[GGA-PBEsol] Ag2Au3, (001)-oriented film, ≈7-Å-thick layer, film plane {110} in the underlying cubic frame: unit-cell parameter a = 2.854 Å, lattice constant b = 4.091 Å, average distance from each atom to its closest neighbor = 2.798 Å, separation of the outermost nuclei along the surface normal = 5.587 Å